Fe4CoAl in P4/mmm, neutral Fe vacancy (14-fold site), 24-atom cell by r2SCAN+rVV10 → density of states within about 0.4 eV of the Fermi level 0.529 states/eV per atom, spin polarisation near the Fermi level -40.75 %, net spin moment of the cell 45.38 μB, largest spin moment on one atom 2.956 μB
Al1 Os1(1 1 0) in No. 221, 10.6-Å-thick slab by r2SCAN+rVV10 → density of states within about 0.2 eV of the Fermi level 0.857 states/eV per atom
Cl6 Li1 Na2 Tl1 in No. 146, neutral Na-on-Tl antisite, 40-atom supercell, elemental reference states by DFT-LDA (remark: doubtful: it includes the strain energy of another functional's geometry) → defect formation energy 1.22 eV
H1 Na3 Te1 in No. 194, As-for-Te substitution, 1 out of 6 by DFT (r2SCAN) → net spin moment of the cell 1 μB, largest spin moment on one atom 0.318 μB
ordered Ni2BiSbAs1.5P0.5 in No. 1 by MS-PBEl → density of states within about 0.4 eV of the Fermi level 0.392 states/eV per atom
S5 Se5 Sn4 Ta1 in No. 8, isolated sheet, 1-layer by r2SCAN+rVV10 (remark: doubtful) → work function 5.50 eV
Na1 P1 S3 in No. 11, O-for-S substitution (site 3 of 5), 1 out of 24 by PBE0 → computed widest gap near the Fermi level 3.947 eV, computed gap between filled and empty levels 3.947 eV
Mo2 V3 W3 in No. 71 by vdW-DF3-opt2 (remark: doubtful: it includes the strain energy of another functional's geometry) → energy of formation -0.10 eV per atom
Cl2 Hf1 O6 P2 in No. 164 by SevenNet-0+D3(BJ) (machine-learned potential) → elastic constant C44 26.80 GPa, highest zone-centre vibration of the computed cell 1068 cm⁻¹, Poisson's ratio (Hill average) 0.186
Mg1 N2 Zn2(10-11) in No. 164, 12.8-Å-thick slab by hybrid DFT (HSE06) → electron affinity 2.96 eV
Al1 Pd2 Sb1 Zr2(1 1 0) in No. 122, 4.4-Å-thick slab by DFT (PBEsol) → work function 3.96 eV
Bi2 In2 Sn1 in No. 12, Mg-for-In substitution (2-fold site), 1 out of 12 by DFT-LDA → substitution energy -0.20 eV
B2 Ga2 In1 P5 in No. 160 by DFT (PBEsol) → shear modulus (Hill average) 53.90 GPa, Young's modulus (Hill average) 135.8 GPa, elastic constant C11 151.4 GPa, elastic constant C12 55.31 GPa, elastic constant C13 52.59 GPa, elastic constant C33 240.3 GPa
C5 Si2 Ti1 W2 in No. 160, Ge-for-Si substitution (site 2 of 2), 1 out of 8 by PET-OMat-S (machine-learned potential) → substitution energy 1.15 eV
Ag1 F1 Po1 Ra1(1 0 0) in No. 129, 4.7-Å-thick slab by hybrid DFT (HSE06) → mean distance to the nearest neighbour 2.756 Å, distance between the film's outermost nuclei 3.862 Å, shortest distance between two atoms 2.635 Å
Ir4 Rh5 in No. 139, neutral O interstitial, rhodium-rich, 27 atoms/cell by DFT (r2SCAN) → defect formation energy 2.77 eV
Cd2ZnSeTe2 in Cmc21, (100) surface, 6.6 Å film by DFT (PBEsol) → electron affinity 3.83 eV
Y2IrNi3As4 in P-4m2 by LAK → density of states within about 0.4 eV of the Fermi level 0.462 states/eV per atom
Fe1 Ti4 Zn1(1 1 0) in No. 123, 6.2-Å-thick slab by DFT (PBEsol) → mean distance to the nearest neighbour 2.564 Å, distance between the film's outermost nuclei 4.107 Å, shortest distance between two atoms 2.405 Å
O6 Si2 Zr1(0 0 1) in No. 15, 10.2-Å-thick slab by rigid-ion Morse (force field) → surface energy 2.19 J/m²
Ga1 Si2 Ta5 in No. 140, neutral Ga-site vacancy, 32-atom supercell by DFT (PBEsol) → density of states within about 0.4 eV of the Fermi level 0.448 states/eV per atom
Ca4 Ga2 N1 in No. 141 by DFT (PBEsol) → elastic constant C33 75.29 GPa, elastic constant C44 35.54 GPa, Poisson's ratio (Hill average) 0.217, longitudinal speed of sound in a polycrystal 5.322 km/s, transverse speed of sound in a polycrystal 3.200 km/s, elastic Debye temperature 373.7 K
Ag1 Mn2 Pd6(1 0 0) in No. 12, 8.2-Å-thick slab by r2SCAN+rVV10 (remark: not the ground state; doubtful: it includes the strain energy of another functional's geometry) → surface energy 2.02 J/m²
In2 Mn1 S6 Zr2 in No. 12, neutral Zr-site vacancy, 33-atom supercell, elemental reference states by PET-OMat-S (machine-learned potential) (remark: not the ground state) → defect formation energy 5.18 eV
SnGeSi10 in Pmm2, Co substituting for Si (site 7 of 10), 1 in 20 by hybrid DFT (HSE06) (remark: doubtful: it includes the strain energy of another functional's geometry) → substitution energy 2.26 eV
D0a NbPt3 by r2SCAN+D3(BJ) → density of states within about 0.4 eV of the Fermi level 0.555 states/eV per atom
Sc2Te3 in R-3 by DFT (PBEsol) → bulk modulus 38 GPa
HfTa2TiSe8 in Cm, sheet, 1 layer by DFT-LDA → work function 5.20 eV
Pt2 Ti3 V3 in No. 155 by PBEsol+DMFT → largest lasting moment of a d shell in the paramagnet 0.325 μB, largest instantaneous moment of a d shell 1.968 μB, mass enhancement of the quasiparticles 1.290
Pd2Ag2Al in I4/mmm, (110) surface, 6.1 Å film by hybrid DFT (HSE06) (remark: doubtful) → density of states within about 0.2 eV of the Fermi level 0.209 states/eV per atom
B1 Y1 in No. 63 by DFT (r2SCAN) → volume 18.5 Å³ per atom
ordered In0.5Ga0.5MnO3 in No. 146, Si-for-Ga substitution, 1 out of 4 by r2SCAN+rVV10 → net spin moment of the cell 33 μB, largest spin moment on one atom 4.210 μB